DFT results

[RPBE ΔSCF on r²SCAN+rVV10 geometries] clean (100)-oriented TiN surface, surface Ti atom (bonded to 5 N, and to Cl of the adsorbate; level with the adsorbate-free surface's top heavy atom; one of 2 alike) beside the adsorbed product of the step TiCl4 → TiCl3* + Cl*, areal coverage of 0.86 per square nanometer (remark: its lab check passed, but had no case like this; not fully relaxed in its magnetic state; the product may have lower forms): Ti 2p3/2 BE shift from the substrate signal = 0.09 eV